Calculations on Cd substituting for Pd in Hf2PdCu2 [P4/mbm] (1 in 6) with OFR2 yield an average DOS within approximately ±0.4 eV of the Fermi level of 0.763 states/eV per atom.
With vdW-DF-C09, we obtain for trigonal Hf6ZrNbN8 [P3m1] an average DOS within approximately ±0.4 eV of the Fermi level of 0.261 states/eV per atom.
Calculations on a neutral vacancy on the La sublattice (9-fold site) in tetragonal La8Sn5P [I-4] (28-atom cell) with HSE06 yield an average DOS within approximately ±0.4 eV of the Fermi level of 0.412 states/eV per atom.
Calculations on a neutral C interstitial in tetragonal Y5PdAl4 [P4/mmm] (40-atom cell) with HSE06 yield an average DOS within approximately ±0.4 eV of the Fermi level of 0.358 states/eV per atom.